Calculated properties

## amorphous indium-gallium oxide (1:1 In:Ga), O atom (neighbours Ga at 2.02 Å (which has 5 O), In at 2.07 Å (5 O), In at 2.10 Å (5 O)), quenched, defect-free, sample ID 1, 1 eV broadening applied, energy calibrant: measured ZnO peak
r²SCAN with half a core hole results
remark: such values missed their lab check; a learned potential made the glass
energy position of peak 5 of 5 in the O K-edge X-ray absorption near-edge structure: 542.2 eV